[DFT-HSE06] ZrTiN2 [I41/amd], (001) surface, 8.8 Å film (remark: doubtful: it includes the strain energy of another functional's geometry): surface energy = 1.49 J/m2
[BEEF-vdW] Co2Ni [I41/amd], (001) surface, 15.5 Å film (remark: doubtful: it includes the strain energy of another functional's geometry): surface energy = 2.36 J/m2
[PBEsol+D3(BJ)] (110) orthorhombic LaSO surface [Cmce], 5.4 Å film (remark: doubtful: it includes the strain energy of another functional's geometry): surface energy = 1.38 J/m2
[PET-OMat-S (machine-learned potential)] (100) tetragonal MnCuSrGe₂ surface [I4̄m2], 4.2 Å film: surface energy = 0.92 J/m2
[PET-OMAD-S (machine-learned potential)] (100) tetragonal Zn₂Cu₄Y surface [I4/mmm], 15.9 Å film: surface energy = 1.60 J/m2
[DFT-r2SCAN] CaIr2GaSi [P4/nmm], (100) surface, 6.2 Å film: surface energy = 1.59 J/m2
[PET-OMat-S (machine-learned potential)] (100) monoclinic Mo₂Ti₃WC₆ surface [C2/m], 9.2 Å film: surface energy = 2.66 J/m2
[DFT-PBEsol] (110) tetragonal PtMo₂Ti₃ surface [P4/mmm], 6.7 Å film: surface energy = 2.40 J/m2
[SevenNet-0 (machine-learned potential)] (001) orthorhombic inverse perovskite Sr₃SiO surface, 14.1 Å film: surface energy = 0.25 J/m2
[SevenNet-l3i5 (machine-learned potential)] (112̄0) rhombohedral RbCsO surface [R3m], 10.3 Å film: surface energy = 0.26 J/m2
[DFT-PBEsol] (100) tetragonal Au₂YbSi₂ surface [I4/mmm], 4.3 Å film: surface energy = 1.16 J/m2
[r2SCAN+D3(BJ)] (010) orthorhombic CN surface [Pnnm], 10.6 Å film (remark: doubtful: it includes the strain energy of another functional's geometry): surface energy = 2.45 J/m2